Computed values

Q: What does r2SCAN give for BaAg$_2$Ge$_2$ [I4/mmm]?
A: The density of states within about 0.2 eV of the Fermi energy is 0.349 states/eV per atom.

Q: What does LDA give for Ti2AlN [R-3m]?
A: The density of states within about 0.2 eV of the Fermi energy is 0.460 states/eV per atom and the mean Fermi speed is 3.223 10⁵ m/s.

Task: estimate the GAM result for Ag2CuSbO4 [P1, triclinic].
Answer: density of states within about 0.2 eV of the Fermi energy 0.241 states/eV per atom

Task: estimate the AM05 result for TiV$_2$MoS$_6$ [R3].
Answer: density of states within about 0.2 eV of the Fermi energy 0.710 states/eV per atom

Task: estimate the PBEsol+D3(BJ) result for La$_3$AlO [Pm-3m] (shear strain of +3.38% between the [110] and [001] directions).
Answer: density of states within about 0.2 eV of the Fermi energy 0.567 states/eV per atom, ΔE vs. the undeformed cell 3.312 meV atom⁻¹ and shear stress 1.276 GPa

Task: estimate the optB86b-vdW result for Al$_4$NAs$_3$ [Amm2] (+1.5% (001) biaxial strain, out-of-plane dimension fixed) (remark: doubtful: the average over energy may be far from the value at the Fermi level itself, and can even change the other way).
Answer: density of states within about 0.2 eV of the Fermi energy 0.112 states/eV per atom

Task: estimate the LDA result for Co$_2$SnSi$_2$ [P-3m1] (lattice fixed to that of Co$_2$AlSi$_2$).
Answer: density of states within about 0.2 eV of the Fermi energy 0.345 states/eV per atom

Q: What does HSEsol+SOC give for Hf$_2$TaSe$_4$Te$_2$ [P3m1] (-1% strain applied along the [1-100] axis)?
A: The density of states within about 0.2 eV of the Fermi energy is 0.304 states/eV per atom.

Task: estimate the HSE06 result for distrontium copper trioxide [Immm] (+1% strain applied along the [001] axis).
Answer: density of states within about 0.2 eV of the Fermi energy 0.089 states/eV per atom, ΔE vs. the undeformed cell 0.709 meV atom⁻¹ and axial stress under uniaxial loading (tensile positive) 1.562 GPa

Task: estimate the rVV10 result for titanium triselenide [Cmcm].
Answer: density of states within about 0.2 eV of the Fermi energy 0.200 states/eV per atom

Q: What does vdW-DF-cx give for AuCuZn [P3m1]?
A: The density of states within about 0.2 eV of the Fermi energy is 0.285 states/eV per atom and the mean Fermi speed is 10.97 10⁵ m/s.

Task: estimate the PBEsol result for TaRh [P4/mmm].
Answer: density of states within about 0.2 eV of the Fermi energy 0.737 states/eV per atom, mean Fermi speed 6.317 10⁵ m/s, G$_H$ 93.75 GPa, modulus of elasticity (Hill average) 251.2 GPa, elastic stiffness constant C$_{11}$ 430.1 GPa and elastic stiffness constant C$_{12}$ 147.3 GPa